{"formula": "monoclinic Rh₃MnAs₄", "sg": "Pm, no. 6", "xc": "MACE-MPA-0 (machine-learned potential)", "formation energy from the elements [eV/atom]": -0.43}
{"formula": "tetragonal Nb₇Mo", "sg": "P4/mmm, no. 123", "xc": "PBEsol", "lowest optical phonon frequency at Γ (imaginary shown as negative) [cm-1]": 32.04}
{"formula": "tetragonal BaCuSeF", "sg": "P4/nmm, no. 129", "xc": "r²SCAN+D3(BJ)", "average volume per atom [A^3/atom]": 20.0}
{"formula": "monoclinic GaSiGe₂C₃N", "sg": "Pm, no. 6", "xc": "HISS+SOC", "theoretical band gap [eV]": 3.70}
{"formula": "trigonal Hf₃SnS₅Se₃", "sg": "P3m1, no. 156", "xc": "GW (G0W0@r²SCAN)", "theoretical band gap [eV]": 1.42}
{"formula": "monoclinic Cs₂Cu₂Cd₂Se₃S", "sg": "Cm, no. 8", "case": "+2.25% uniaxial strain along [100], other dimensions held", "xc": "SevenNet-l3i5 (machine-learned potential)", "energy relative to the unstrained structure [meV per atom]": 1.327, "σ (uniaxial, tension positive) [GPa]": 0.595}
{"formula": "tetragonal Sc₂ZrTiCo₄", "sg": "P4/mmm, no. 123", "case": "+1.2% biaxial strain in the (100) plane", "xc": "BEEF-vdW", "net magnetic moment μ [μ_B/atom]": 0.27}
{"formula": "trigonal Ta₅NbC₃", "sg": "P31m, no. 157", "xc": "r²SCAN+D3(BJ)+SOC", "mean density of states in a window of roughly ±0.2 eV centred on EF [states/eV per atom]": 0.212}
{"formula": "rhombohedral LiIrSn₂O₆", "sg": "R3, no. 146", "xc": "r2SCAN", "Hill-averaged shear modulus GH [GPa]": 73.26, "isotropic Young's modulus in the Voigt–Reuss–Hill (VRH) scheme [GPa]": 189.1, "elastic stiffness c11 [GPa]": 258.2, "elastic stiffness c12 [GPa]": 110.4, "elastic stiffness c13 [GPa]": 108.2}
{"formula": "hexagonal NbAuAl", "sg": "P6₃/mmc, no. 194", "xc": "PBEsol", "elastic stiffness c33 [GPa]": 239.6, "elastic stiffness c44 [GPa]": 82.11, "isotropic Poisson ratio (VRH)": 0.305, "isotropic aggregate VP [km/s]": 5.075, "transverse sound velocity vt of the polycrystalline aggregate [km/s]": 2.688, "ΘD (elastic) [K]": 351.8}
{"formula": "tetragonal CaTiIrAl", "sg": "P4/nmm, no. 129", "xc": "WC", "theoretical band gap [eV]": 0.00}
{"formula": "Pb2CdSn3S6", "sg": "C2/m", "xc": "GAM", "reciprocal of the direction-averaged inverse hole effective mass [m_e]": 0.222}
{"formula": "orthorhombic NiIr₅", "sg": "Cmmm, no. 65", "xc": "SCAN+rVV10", "mean density of states in a window of roughly ±0.2 eV centred on EF [states/eV per atom]": 1.208}
{"formula": "monoclinic La₄SbP₂Se", "sg": "P2/m, no. 10", "xc": "optB88-vdW", "theoretical band gap [eV]": 0.00}
{"formula": "cubic BaAlBr₆", "sg": "Fm3̄m, no. 225", "xc": "MACE-MPA-0 (machine-learned potential)", "K0 [GPa]": 17}
{"formula": "monoclinic C₆H₁₈BGaO", "sg": "P2₁/c, no. 14", "case": "at 1 GPa", "xc": "r²SCAN+D3(BJ)", "theoretical band gap [eV]": 6.17}
{"formula": "monoclinic BaGaP₂O₈", "sg": "C2/m, no. 12", "xc": "OFR2", "remark": "doubtful: it includes the strain energy of another functional's geometry", "formation energy from the elements [eV/atom]": -2.26}
{"formula": "WV2S4Se2", "sg": "P3m1", "xc": "r²SCAN+D3(BJ)", "net magnetic moment μ [μ_B/atom]": 0.21}
{"formula": "orthorhombic Mg₂Hg₃SeSTe₃", "sg": "C222₁, no. 20", "xc": "r2SCAN", "formation energy from the elements [eV/atom]": -0.53}
{"formula": "trigonal Sr₃Bi₂ (tristrontium dibismuthide)", "sg": "P3̄m1, no. 164", "xc": "HSE06", "remark": "doubtful: it includes the strain energy of another functional's geometry", "E − E(R3̄) [meV per atom]": 26.87}
{"formula": "Rb2CsNbO4", "sg": "I-42m", "xc": "PBEsol", "theoretical band gap [eV]": 3.48}
{"formula": "CaC2-type barium dioxide", "xc": "PET-OMat-S (machine-learned potential)", "K0 [GPa]": 66, "lab value": "bulk modulus 105 GPa"}
{"formula": "cubic MgBe₃Se₄", "sg": "P4̄3m, no. 215", "case": "-1.5% biaxial strain in the (001) plane", "xc": "HSE06", "theoretical band gap [eV]": 3.51}
{"formula": "trigonal Sr₃Pb₃N₂Bi₂", "sg": "P3̄m1, no. 164", "xc": "B3LYP", "remark": "doubtful", "theoretical minimum direct band gap [eV]": 0.656}